MgZnO$_{2}$ [R$\bar{3}$m] was studied in r²SCAN, where its mean atomic volume equals 9.5 A^3/atom.
Ra$_{3}$BaCo$_{4}$O$_{12}$ [Pmm2] was studied in r²SCAN+U (remark: the magnetic order is undecided), where its highest magnetic moment on any atom equals 0.98 μB, its magnetization equals 0.00 T and its energy by which FM order is favored over the best competing order equals 0.0 meV per magnetic atom.